Task: estimate the r2SCAN molecular dynamics result for the recoil ejection of HfCl from the surface of hydroxylated monoclinic HfO2(001), with 7.6 bridging OH per nm², then modified (OH replaced by Cl: 0.9 per nm²) (kick along the outward normal to the group HfCl as a whole with ligands that it shared with its neighbours, which has 5 Hf-O and 1 Cl-Hf bonds to the surface and whose Hf lies 1.80 Å below the highest atom, 1.06 nm² cell at 0 K) (remark: not checked against measurements; may be off, as the trajectory didn't conserve energy well; it passes close to another atom; the threshold for a recoil of one of its atoms alone could be quite different).
Answer: minimum recoil energy for the Hf to leave as HfClO(OH) 17.9 eV